With r²SCAN, we obtain for interstitial O in amorphous InGaZnO4 of low density (4.75 g/cm³) (at a site where it rests at charge 0 as a peroxide ion, with O bonded to Ga at 1.84 Å, and O bonded to Zn at 1.90 Å, In at 2.18 Å, Fermi level at the conduction band minimum, against ½O2) (remark: a learned potential made the glass; not checked against measurements, and a related check on crystals missed; a single hole may be bound too weakly; one site in one model) a formation energy (charge -1) of -0.03 eV.